Sc3AsTe2 (R-3m), (01-18) surface | r²SCAN+rVV10 | work function φ: 3.45 eV
Pd<sub>5</sub>Au<sub>7</sub> (20-1) (No. 12) | RPBE | work function φ: 5.04 eV
TbY<sub>2</sub>Ni (021) (No. 62) | r²SCAN | work function φ: 3.22 eV
MnFe<sub>2</sub>Sn<sub>3</sub> (010) (No. 65) | r²SCAN | work function φ: 4.36 eV
Nb12InSn3 (Pmmm), (101) surface | r²SCAN | work function φ: 4.06 eV
TiNi<sub>27</sub>Si<sub>26</sub> (110) (No. 221), spin-restricted | r²SCAN | work function φ: 4.74 eV
Ti<sub>2</sub>Sn (11-20) (No. 194) | r²SCAN | work function φ: 4.29 eV
telluronevskite (Bi3TeSe2) (P-3m1), (0001) surface | r²SCAN+D4 | work function φ: 4.46 eV
Sc4AsS2 (Cmcm), (130) surface | r²SCAN | work function φ: 3.14 eV
Ti<sub>2</sub>NbO<sub>5</sub> (102) (No. 12) | r²SCAN | work function φ: 3.30 eV
AlB2-type BaGa2 (P6/mmm), (10-11) surface | r²SCAN | work function φ: 2.90 eV
Li<sub>3</sub>YPt<sub>2</sub> (10-1) (No. 12) | r²SCAN | work function φ: 3.04 eV
Ti<sub>2</sub>AuBe<sub>2</sub> (100) (No. 127) | GGA-PBEsol | work function φ: 3.77 eV
half-Heusler LuPdBi (100) | r²SCAN+rVV10 | work function φ: 3.62 eV
CsCl-type MgPd (111) | r²SCAN | work function φ: 4.02 eV
Hf<sub>2</sub>CS MAX phase (0001) | r²SCAN | work function φ: 5.19 eV
Sc<sub>5</sub>S<sub>3</sub> (011) (No. 62) | r²SCAN | work function φ: 3.21 eV
Hf<sub>5</sub>Sb<sub>3</sub> (11-20) (No. 193) | r²SCAN | work function φ: 4.32 eV
tantalum triselenide (TaSe<sub>3</sub>) (No. 11), (10-1) slab | rev-vdW-DF2 | work function φ: 5.23 eV
YPd<sub>2</sub>Ge (201) (No. 62) | r²SCAN | work function φ: 3.92 eV
Rh<sub>3</sub>Pt (112) (No. 139) | r²SCAN | work function φ: 5.29 eV
D019 ZrNi<sub>3</sub> (0001), spin-restricted | r²SCAN | work function φ: 4.61 eV
Ag<sub>3</sub>Au<sub>7</sub> (310) (No. 12) | r²SCAN | work function φ: 4.78 eV
Fe7Ni2 (P-3m1), (11-20) surface | r²SCAN | work function φ: 4.81 eV
Zr<sub>9</sub>O<sub>2</sub>N<sub>4</sub> (11-22) (No. 165) | GGA-PBEsol | work function φ: 3.49 eV
ordered Cs<sub>0.25</sub>K<sub>0.75</sub> (10-10) (No. 194) | r²SCAN+rVV10 | work function φ: 2.14 eV
Mg<sub>3</sub>NiRh<sub>2</sub> (151) (No. 65), spin-restricted | r²SCAN | work function φ: 3.90 eV
La9In4 (I4/m), (120) surface | r²SCAN | work function φ: 3.02 eV
C14 YOs<sub>2</sub> (10-11) | r²SCAN+rVV10 | work function φ: 3.37 eV
LiPd<sub>2</sub>Sb<sub>2</sub> (111) (No. 12) | r²SCAN | work function φ: 3.87 eV
Zr6AuBi2 (P-62m), (10-10) surface | r²SCAN | work function φ: 3.89 eV
Fe2CoSi (P4/nmm), (111) surface | r²SCAN | work function φ: 4.28 eV